At the HSE06 on r2SCAN+rVV10 geometries level, ZrO2:La,H (P21/c monoclinic) with 3.12% cation-site La and 1.56% anion-site H (stress-free, Zr31LaO63H SQS supercell, one configuration) (remark: not checked against measurements) shows an energy relative to the polar Pca21 phase of -48.3 meV per formula unit.

According to CCSD(T)//ωB97X-D3(BJ), the gas-phase reaction Sn(CH3)3(OH) + H2O → Sn(CH3)2(OH)2 + CH4 (remark: the same calculation in ωB97M-V missed its lab check on activation energies; its basis overbinds saddles with such heavy atoms, so the barrier is probably too low) has an activation enthalpy at 298 K (from separated reactants, singlet path) of 127.8 kJ/mol.

According to HSE06 (relaxed in HSE06), one Cl atom replacing one O atom in a-In2O3 (at the oxygen site with four indium nearest neighbours at 2.09, 2.14, 2.21 and 2.27 Å prior to defect formation) (remark: a learned potential made the glass; not checked against measurements; one site in one model; a lower form of another sort isn't counted) has a Fermi level, counted upwards from the conduction band minimum, at which the ion takes two electrons and parts into a neutral O vacancy and a distant ion (charge +1) of 0.61 eV.

At the PBEsol on HSE06 geometries level, substitutional Hg on the Si site in zinc blende Si0.5Ge0.5 (F-43m, no. 216) (an ordered alloy, charge +1, spin 3/2, about Td symmetry, nucleus: Hg with 4 Ge at 2.59 to 2.60 Å, part of the defect and with the most spin) (remark: the ground state is unsure; probably depends on the cell's size; sensitive to the k-mesh) shows a net spin on the atom (in its Voronoi cell) of 0.242 electrons.

According to DFT (PBEsol), the band of the symmetric P-H stretch of PH2 bonded to Si (one mode per cell) at the reacting site after the step PH3(g) → PH2* + H* (at the two atoms of one dimer (bare Si and bare Si)) on clean Si0.25Ge0.75(001)-2×1 (computational cell 2.5 nm² in area) (remark: the product may have lower forms) has a harmonic wavenumber of 2270 cm-1.

At the PBE0-D3(BJ)/SMD//B3LYP-D4 level, Al–P bond cleavage in Al(OH)2(H2O)-PH2 (a cluster model of AlP) by H3PO4 in aqueous solution (pathway with the entering group first bound to the metal, at 1 M etchant with 3 more explicit waters) (remark: this method missed its lab check; the change with temperature is unreliable; the metal has fewer neighbors than in many solids, so may react far more easily than its film; the metal may hold too few waters; ωB97M-V's barriers on metals are below measured ones) shows a log10 of the Eyring rate per bond in s⁻¹ (80 °C, 1 mol/L of etchant) of 8.8 and a log10 of the Eyring rate per bond in s⁻¹ (160 °C, 1 mol/L of etchant) of 9.8.

At the optB88-vdW//rev-vdW-DF2 level, the elementary step RuCl4* → RuCl3* + Cl* on O-covered Ru(0001) with 9.8 preadsorbed O atoms per nm² (slab area 1.02 × 10⁻¹⁴ cm² per cell) (remark: the same calculation in rev-vdW-DF2 missed its lab check on clean surfaces' barriers) shows an activation barrier from the adsorbed reactant of 0.43 eV, an energy of the transition state relative to the gas-phase reactant of -2.10 eV and an energy of the transition state less that on the clean surface, both relative to the gas of 3.67 eV.

According to r2SCAN+rVV10, the reaction Zn-O + H2 → Zn-H + H-O of one molecule with one Zn-O bond in Zn2SiO4 in non-crystalline form (for one 3.4 Å bond chosen for a low-energy transition state, attacked Zn bonded to 3 O, leaving O bonded to 1 Si and 1 Zn at 107° and 120° to that bond) (remark: this method missed its lab check on reaction energies; a learned potential made the glass; other bonds change too; the search is unsure in glasses with a metal; reducing the cations instead may be far more favourable; the attacked bond doesn't fully break; counted from a lower form of the glass) has a reaction energy (from the free gas and the empty glass, negative if favourable) of -0.20 eV.

At the r2SCAN+rVV10 level, Ni_2 on clean rutile TiO2(110) (most favorable lying-down configuration) (remark: depends on the slab's thickness) shows a shortest Ni-Ni distance within the cluster of 2.39 Å, a shortest distance to a surface O atom of 1.98 Å, a net Bader charge on the cluster of 0.69 e, a net Hirshfeld spin moment on the cluster of 2.2 μB and an adhesion energy against the free cluster frozen in this shape (positive if bound) of 4.09 eV.

According to r2SCAN meta-GGA, an O atom (bonded to 1 In and 3 Zn; 3.12 Å from the defect) at an O vacancy with one H 3.4 Å away (charge -1; as H on metal; the missing O was bonded to 4 Zn; the metals nearest to the vacant site are In at 1.8 Å, Zn at 1.9 Å, Zn at 1.9 Å, Zn at 2.7 Å and Zn at 3.1 Å) in amorphous In-Zn oxide (In:Zn = 1:3) (remark: not checked against measurements; a learned potential made the glass; it may ionize in a larger cell; metals trap two of the electrons, and in HSE06 such forms are almost never as stable as charge +1; without the cell's charged background, about 0.2 eV higher per unit of positive charge; with the core hole its sign may differ) has an initial-state O 1s binding-energy shift (relative to its element's mean in the defect-free film) of 0.28 eV and an initial-state O 1s binding-energy shift (relative to the same atom without the defect) of -0.16 eV.

According to ωB97M-V with measured sublimation enthalpies, the reaction 1/2 [Cu(iPr-amd)]2(g) + 1/2 AlCl3(g) → Cu(s) + 1/2 AlCl(g) + CH3CH(CH3)NC(CH3)NC(CH3)CH3(g) + HCl(g) (iPr-amd: N,N'-diisopropylacetamidinate) (remark: this method missed its lab check) has a reaction enthalpy at 298 K of 2.22 eV.

At the optB88-vdW//rev-vdW-DF2 level, the elementary step SiH3Cl(ads) → SiH3(ads) + Cl(ads) on CsCl-structured RuSi(110) terminated by both Ru and Si, at CO precoverage of 6.2 nm⁻² (slab area 0.97 × 10⁻¹⁴ cm² per cell) (remark: the same calculation in rev-vdW-DF2 missed its lab check on clean surfaces' barriers; it may split as it lands) shows an activation barrier from the adsorbed reactant of 0.79 eV.

According to r2SCAN ΔSCF on r2SCAN+rVV10 geometries, a surface Hf atom (bonded to 6 O, and to O of the adsorbate; 1.6 Å below the adsorbate-free surface's top heavy atom; one of 2 alike) beside the adsorbed product of the step O-H* + VO(OiPr)3 → O-VO(OiPr)2* + iPrOH on hydroxylated monoclinic HfO2(-111) surface (2.3 terminal OH/nm², 2.3 bridging OH/nm²) (at a coverage of 0.76/nm²) (remark: its lab check passed, but had no case like this; its calibration, in a metal, may not carry over; the product may have lower forms; less sure for a transition metal in a compound) has a core-level Hf 4f7/2 binding energy (from the vacuum level of the adsorbate-free surface, calibrated to one measured line) of 21.46 eV.

At the rev-vdW-DF2 level, *CH3C → *CH2C + *H on the Hf/N-terminated HfN(100) facet (remark: this method missed its lab check) shows an activation barrier from the adsorbed reactant of 0.66 eV.

According to RPBE on rescaled r2SCAN geometries, cleavage through a sheet of Nb on Mo sites in the (001) plane of MoSi2 (I4/mmm) (C11b structure, 2.44 Nb per nm² or 1 per 4 primitive cells of the plane, neutral cell, cut between atomic planes 1.33 Å apart, with Si outermost on both sides) (remark: not checked against measurements) has a change in the relaxed work of separation per Nb atom (its segregation energy from the crystal to the new surface, negative if it embrittles) of -0.35 eV, a relative change in the relaxed work of separation (from the pure crystal's) of -3.1 % and a relaxed work of separation (both faces together) of 4.21 J/m².

According to r2SCAN+rVV10 with HSE06 band edges, interstitial Ar in rhombohedral Bi2Se3 (R-3m) (remark: the carriers may be the host's own; a charge may not be stable; a lower state may be missing; the guest may have taken a host atom's site; spin-orbit coupling matters here, and is left out; this method missed its lab check) has a transition level above valence band (+2/0) of 0.04 eV and a transition level below conduction band (+2/0) of 0.77 eV.

According to PBEsol on r2SCAN+rVV10 geometries, a shorted capacitor of polar (Pca21) Hf0.5Zr0.5O2 (001) between RuAl(110) electrodes (8 cation planes thick, ordered alloy, CsCl-type RuAl strained to fit the film, abrupt single-domain model, polarization counted from cubic fluorite, with 1/2 O removed and 1/2 F added for each outermost cation at its top interface, polarized away from the top interface) (remark: not checked against measurements) has a shift of the top interface's electron barrier from the stoichiometric interface's of -0.10 eV.

At the rev-vdW-DF2 level, 5-atom Sn nanocluster on ML h-BN (lowest-energy geometry found, no chemical reaction with the support) (remark: the same calculation in r2SCAN+rVV10 missed its lab check; the program warned about an electronic state) shows a binding energy per atom against free atoms (positive if bound) of 2.58 eV.

At the DFT (PBEsol) level, magnesium interfacial diffusion at the coincidence-lattice interface of Cu(111) against O-terminated SiO2 α-quartz (0001) (4:1 heterointerface supercell, azimuthal angle 0°, misfit strain of 2.8% and 2.8% accommodated in SiO2) (remark: the same calculation in r2SCAN missed its lab check; an idealized interface) shows a migration barrier of the pair of substitutional Mg and a vacancy on Cu sites (along [-101]) of 2.81 eV, a migration barrier of the pair of substitutional Mg and a vacancy on Cu sites (along [1-21]) of 2.81 eV and a migration barrier of the Mg interstitial or interstitialcy (along [-101]) of 1.23 eV.

According to r2SCAN meta-GGA, Ge_Si at the Si core of the basal-plane 30° Shockley partial dislocation in SiC (P63mc, no. 186) (4H polytype, Burgers vector 1/3⟨1-100⟩, line along ⟨11-20⟩, glide plane (0001), core structure: glide set, with its core atoms paired along the line, one defect per 12.3 Å of line) has a distance from Ge to its nearest atom (in the bulk, charge 0) of 1.95 Å, a Löwdin charge of Ge (in the bulk, charge 0) of 0.89 e and a relaxation volume (in the bulk, charge 0) of 3.0 Å³.

At the r2SCAN meta-GGA level, substitutional Mg on the Zn site neighboring substitutional N on the O site in indium gallium zinc oxide InGaZnO4 (P2/m, no. 10) (ordered cation arrangement, at the O site with 2 Ga and 2 Zn nearest neighbours, mean distance 1.99 Å, net magnetization 2 μB in charge state +3 and 1 μB in charge state +2, metastable structure in charge state +3) (remark: one charge is never the lowest (negative U); the pair isn't bound at some charges; one charge would lose its carrier to a band; from an extrapolated curve; such values missed their lab check) shows a relaxation energy (charge +3, from the geometry of charge +2) of 1.13 eV and a Huang Rhys factor (charge +3, from the geometry of charge +2) of 33.

According to r2SCAN on HSE06 geometries, substitutional Ni on the Si site in sinoite (Si2N2O) (charge +1, spin 5/2, about C1 symmetry, nucleus: Si with 1 O at 1.61 Å and 3 N at 1.71 to 1.76 Å, 3.12 Å from the atom with the most spin) has a net spin on the atom (in its Voronoi cell) of 0.004 electrons.

At the r2SCAN meta-GGA level, an O atom (bonded to 1 Ga and 2 Zn; 3.56 Å from the defect) at an O vacancy holding one H (charge +1; as H on metal; the missing O was bonded to 3 Ga; nearest metals Ga at 1.8 Å, Ga at 2.3 Å, Ga at 3.1 Å, Zn at 3.1 Å and Ga at 3.5 Å) in amorphous gallium zinc oxide with an atomic Ga:Zn ratio of 5:1 (remark: not checked against measurements; a learned potential made the glass; without the cell's charged background, about 0.2 eV higher per unit of positive charge; with the core hole its sign may differ) shows an initial-state O 1s binding-energy shift (relative to its element's mean in the defect-free film) of -0.05 eV and an initial-state O 1s binding-energy shift (relative to the same atom without the defect) of 0.40 eV.

According to HSE06 hybrid DFT, a single oxygen vacancy with an added SH unit near the amorphous SiO2/amorphous InGaZnO4 heterointerface (0.8 Å from interface 1 on the amorphous InGaZnO4 side) (remark: one site in one model; the passivant doesn't stay bonded at the defect; includes a wider rearrangement of the stack; not checked against measurements) has a binding energy (positive if bound) relative to a free SH radical (charge +1 before and after) of 4.43 eV.

At the r2SCAN+rVV10 level, the reaction NH2* + H2O2 → OOH* + NH3 (surface group's replacement) on GaN(10-10), with one NH2 on each top Ga and one H on each top N (0.99 nm² cell) (remark: not checked against measurements) shows an activation barrier (from the adsorbed state) of 0.77 eV, a transition-state energy (relative to the separated reactants) of -0.14 eV and a reverse barrier (from an intermediate) of 0.31 eV.

According to PBEsol on rescaled r2SCAN geometries, the F–vacancy complex in Re (P63/mmc, no. 194) (remark: not checked against measurements) has a log10 of the vacancies per host atom needed to trap half of the F (100 °C) of -51.5, a log10 of the vacancies per host atom needed to trap half of the F (400 °C) of -28.8 and a log10 of the vacancies per host atom needed to trap half of the F (800 °C) of -18.3.

According to r2SCAN+rVV10//rev-vdW-DF2, *CNH → *CN + *H on the Si/Ti-terminated Ti5Si3(0001) facet (remark: the same calculation in rev-vdW-DF2 missed its lab check; run without spin, with rev-vdW-DF2's change with spin added; the program warned about an electronic state; an adsorbed atom has sunk below the surface) has an activation barrier from the adsorbed reactant of 0.02 eV.

According to transition-state theory with Eckart tunneling on ωB97M-V//ωB97X-D3(BJ), the protonolysis reaction Ga(CH3)3 + CH3C(O)OH → Ga(CH3C(O)O)(CH3)2 + CH4 in the gas phase (remark: this method missed its lab check on rates; overstated, as the saddle lies below the reactants) has a log10 of the reaction probability per collision (100 °C, high-pressure limit) of -2.0, a log10 of the reaction probability per collision (200 °C, high-pressure limit) of -2.7, a log10 of the reaction probability per collision (300 °C, high-pressure limit) of -3.2 and a log10 of the reaction probability per collision (400 °C, high-pressure limit) of -3.4.

According to transition-state theory on RPBE with r2SCAN+rVV10's prefactor, a single Sb adatom at a close-packed step on the Ir(100) surface (remark: the same calculation in r2SCAN+rVV10 missed its lab check on barriers) has a rate per path of hopping on the terrace (25 °C) of 0.00010 s⁻¹, a rate per path of hopping on the terrace (100 °C) of 0.20 s⁻¹, a rate per path of hopping on the terrace (250 °C) of 1100 s⁻¹ and a rate per path of hopping on the terrace (400 °C) of 140000 s⁻¹.

At the r2SCAN meta-GGA level, a Ga atom (neighbours O at 1.80, 1.83, 1.84 and 1.96 Å; nearest metal In at 3.06 Å; 2.61 Å from the defect) at an O vacancy (charge +2; the missing O was bonded to 2 In and 1 Ga; nearest metals In at 2.5 Å, Ga at 2.6 Å, In at 2.6 Å, In at 3.2 Å and In at 3.5 Å) in amorphous In-Ga-Zn-O (In:Ga:Zn = 4:1:1) (remark: such values missed their lab check; a learned potential made the glass) shows a quadrupole coupling C_Q of ⁷¹Ga of 24.0 MHz and a field-gradient asymmetry η of 0.55.

According to B3LYP-D4/C-PCM, the aqueous oxidation of the Al-As bond of AlCl2(H2O)-AsH2 (a cluster model of AlAs) by H2O2 (3 further explicit waters, etchant at 1 mol/L, multistep oxidation) (remark: this method missed its lab check; B3LYP-D4 and ωB97M-V disagree, so the saddle may be misplaced; the metal has fewer neighbors than in many solids, so may react far more easily than its film; the metal may hold too few waters; ωB97M-V's barriers on metals are below measured ones) has a Gibbs energy rise at 25 °C (between the two points that set ωB97M-V's barrier) of 53.9 kJ/mol.

At the transition-state theory with Eckart tunneling on PBE0-D3(BJ)//ωB97X-D3(BJ) level, the gas-phase protolysis Cu(acac)2 + HN(CH3)2 → Cu(N(CH3)2)(acac) + Hacac (Hacac: acetylacetone (enol), acac: acetylacetonate) (remark: the same calculation in ωB97M-V missed its lab check on rates) shows a log10 of the rate constant in cm³ molecule⁻¹ s⁻¹ (100 °C, high-pressure limit) of -23.8, a log10 of the rate constant in cm³ molecule⁻¹ s⁻¹ (200 °C, high-pressure limit) of -21.7, a log10 of the rate constant in cm³ molecule⁻¹ s⁻¹ (300 °C, high-pressure limit) of -20.3 and a log10 of the rate constant in cm³ molecule⁻¹ s⁻¹ (400 °C, high-pressure limit) of -19.3.